Calculated properties

crystal & case & functional & remark & out-of-plane polar off-centering of cations relative to anions in cation plane 7 [Å] & out-of-plane polar off-centering of cations relative to anions in cation plane 8 [Å] \\
\hline
w-AlN(0001) capacitor (Pt(111) electrodes, shorted, V = 0) & 8 cation planes thick, fcc Pt strained to fit the film, single domain, with 1/3 O added for each outermost cation at its top interface, polarized toward the top interface, planes counted from the interface that the polarization points away from & r²SCAN+rVV10 & not checked against measurements; an electrode reconstructed; an interface reacted & 0.56 & -0.05 \\
a shorted capacitor of wurtzite ZnO (0001) between Zr-ended ZrN(111) electrodes & 8 cation planes thick, rock-salt ZrN strained to fit the film, single domain, planes counted from the interface that the polarization points away from & r²SCAN+rVV10 & not checked against measurements; an interface reacted & 0.73 & -2.01 \\